First-principles data

r²SCAN run on ZrMo2O8 [Pmn21], +2% uniaxial strain along [001] finished: strain-induced change in total energy = 1.865 meV per atom, uniaxial tensile stress (negative in compression) = 1.598 GPa